Computed values

1. amorphous InGaZnO4 generated with a cooling rate of 3 K/ps, O atom (bonded to 2 In, 1 Ga and 1 Zn; 2.53 Å from the defect) at an O vacancy holding one H (charge -1; as H on metal; the missing O was bonded to 1 In and 2 Ga; nearest metals Ga at 1.6 Å, In at 1.6 Å, Ga at 2.2 Å, In at 3.1 Å and Ga at 3.6 Å): LAK on r²SCAN geometries (remark: such values missed their lab check; a learned potential made the glass; metals trap two of the electrons, and in HSE06 such forms are almost never as stable as charge +1) C_Q(¹⁷O) 2.69 MHz